Calculated properties

Crystal, Space group, Case, Theory, Surface formation energy [J/m²]
Sc2Fe3Al, P63/mmc, (11-21) surface, r2SCAN, 1.98
TbPt3Zn2(11-20) slab, "P63/mmc, no. 194", -, r2SCAN, 1.46
BaGa2SiSe6, P1, (01-2) surface, r2SCAN, 0.46
dicobalt boride (Co2B), "I4/mcm, no. 140", (101)-oriented surface, r2SCAN, 2.79